DFT results

fivefold-coordinated site on ScF$_3$(100), reaction Sc* + 3 F* + 3 Al(CH3)3(g) → Sc vacancy + Sc(CH3)3(g) + 3 AlF(CH3)2(g) at a top Sc atom (originally bonded to 5 F), 1.62 nm² surface cell | HSE06-D3(BJ)//r2SCAN+rVV10 (remark: r2SCAN+rVV10 missed its lab check on which materials etch; the vacancy's form may be peculiar to r2SCAN+rVV10) | overall energy of reaction per atom etched 7.50 eV
a-Al$_2$O$_3$ with 7.2 F/nm², reaction Al* + 3 F* + 3 SiBr4(g) → Al vacancy + AlBr3(g) + 3 SiFBr3(g) at a top Al atom (originally bonded to 2 O and 2 F), 1.11 nm² surface cell | RPBE//r2SCAN+rVV10 (remark: r2SCAN+rVV10 missed its lab check on which materials etch; one patch of a glass that a learned potential made; the surface is metastable, as it has a lower form) | overall energy of reaction per atom etched 0.97 eV
HfF4(100), reaction Hf* + 4 F* + 4 Hacac(g) → Hf vacancy + Hf(acac)4(g) + 4 HF(g) at a top Hf atom (originally bonded to 6 F), 1.52 nm² cell | ωB97M-V//r2SCAN+rVV10 (remark: r2SCAN+rVV10 missed its lab check on which materials etch) | overall energy of reaction per atom etched 3.24 eV
fluorinated bixbyite In$_2$O$_3$(111) with 3.4 F/nm², reaction In* + 3 F* + PMe3(g) → In vacancy + InF3(PMe3)(g) at a top In atom (originally bonded to 3 O and 3 F), 1.78 nm² surface cell | r2SCAN+rVV10 (remark: not checked against measurements) | overall energy of reaction per atom etched 4.90 eV
NiCl$_2$ (10-14), reaction Ni* + 2 Cl* + Hdmae(g) → Ni vacancy + NiCl(dmae)(g) + HCl(g) (dmae = 2-dimethylaminoethoxide) at a top Ni atom (originally bonded to 5 Cl), 1.44 nm² surface cell | RPBE//r2SCAN+rVV10 (remark: r2SCAN+rVV10 missed its lab check on which materials etch) | overall energy of reaction per atom etched 1.40 eV
α-AlF$_3$(01-12) carrying one AlF$_3$ adspecies, reaction Al* + 3 F* + SiI4(g) → AlF2I(g) + SiFI3(g) at the added Al atom (originally bonded to 5 F), 1.92 nm² surface cell | rev-vdW-DF2//r2SCAN+rVV10 (remark: r2SCAN+rVV10 missed its lab check on which materials etch) | overall energy of reaction per atom etched 2.70 eV
periodic bulk crystal of HfF$_4$ [C2/c], etch reaction HfF4(s) + H2(g) → HfHF3(g) + HF(g) | ωB97M-V//r2SCAN+rVV10 (remark: only r2SCAN+rVV10 has a lab check's verdict) | overall energy of reaction per atom etched 4.77 eV
amorphous HfO$_2$ at zero adsorbate coverage, reaction Hf* + 4 CH3COOH(g) → Hf vacancy holding 4 H + Hf(CH3COO)4(g) at a top Hf atom (originally bonded to 5 O), 1.19 nm² surface cell | r2SCAN+rVV10 (remark: this method missed its lab check on which materials etch; one patch of a glass that a learned potential made) | overall energy of reaction per atom etched -3.72 eV
periodic bulk crystal of MgCl$_2$ [R-3m], etch reaction MgCl2(s) + iPrOH(g) → MgCl(OiPr)(g) + HCl(g) | r2SCAN+rVV10 | overall energy of reaction per atom etched 3.55 eV
fluorinated β-Ga2O3(010), with 11.6 F per nm², reaction Ga* + 3 F* + Si(CH3)3(OCH3)(g) → Ga vacancy + GaF2(OCH3)(g) + SiF(CH3)3(g) at a top Ga atom (originally bonded to 3 F and 2 O), 1.37 nm² cell | r2SCAN+rVV10 (remark: this method missed its lab check on which materials etch; the surface is metastable, as it has a lower form) | overall energy of reaction per atom etched 4.63 eV
GaF$_3$(01-12) with a single GaF$_3$ unit added, reaction Ga* + 3 F* + Hhfac(g) → GaF2(hfac)(g) + HF(g) at the added Ga atom (originally bonded to 6 F), 2.01 nm² surface cell | r2SCAN+rVV10 (remark: this method missed its lab check on which materials etch) | overall energy of reaction per atom etched 2.14 eV
fluorinated (-111) facet of m-ZrO$_2$ carrying 18.0 F per square nanometre, reaction Zr* + 4 F* + 3 HCl(g) → Zr vacancy + ZrFCl3(g) + 3 HF(g) at a top Zr atom (originally bonded to already come out onto the surface, 6.4 Å from its site, and has 6 F), restructured surface, 1.33 nm² supercell | r2SCAN+rVV10 (remark: this method missed its lab check on which materials etch; the surface has many rebuilt forms, and lower ones may exist; the surface is metastable, as it has a lower form) | overall energy of reaction per atom etched 3.12 eV
bulk SnF4 [I4/mmm], etch reaction SnF4(s) + 2 HCl(g) → SnF2Cl2(g) + 2 HF(g) | RPBE//r2SCAN+rVV10 (remark: only r2SCAN+rVV10 has a lab check's verdict) | overall energy of reaction per atom etched -0.45 eV
β-ZrF4(-111), reaction Zr* + 4 F* + HCOOH(g) → Zr vacancy + ZrF3(HCOO)(g) + HF(g) at a top Zr atom (originally bonded to 6 F), 1.80 nm² cell | ωB97M-V//r2SCAN+rVV10 (remark: r2SCAN+rVV10 missed its lab check on which materials etch) | overall energy of reaction per atom etched 2.95 eV
bulk MgF2 [P42/mnm], etch reaction MgF2(s) + PMe3(g) → MgF2(PMe3)(g) | r2SCAN+rVV10 | overall energy of reaction per atom etched 3.25 eV
LaF3(0001), reaction La* + 3 F* + 3 H(Me2amd)(g) → La vacancy + La(Me2amd)3(g) + 3 HF(g) (Me2amd = N,N'-dimethylacetamidinate) at a top La atom (originally bonded to 9 F), 1.33 nm² cell | ωB97M-V//r2SCAN+rVV10 (remark: r2SCAN+rVV10 missed its lab check on which materials etch) | overall energy of reaction per atom etched 8.17 eV
fluorinated w-ZnO(10-10) (11.9 F/nm²), reaction Zn* + 2 F* + SiBr4(g) → Zn vacancy + ZnFBr(g) + SiFBr3(g) at a top Zn atom (originally bonded to 4 F and 1 O), 1.34 nm² surface cell | HSE06-D3(BJ)//r2SCAN+rVV10 (remark: r2SCAN+rVV10 missed its lab check on which materials etch; the surface is metastable, as it has a lower form) | overall energy of reaction per atom etched 1.27 eV
periodic bulk crystal of CoCl$_2$ [R-3m], etch reaction CoCl2(s) + HI(g) → CoClI(g) + HCl(g) | HSE06-D3(BJ)//r2SCAN+rVV10 (remark: only r2SCAN+rVV10 has a lab check's verdict) | overall energy of reaction per atom etched 2.15 eV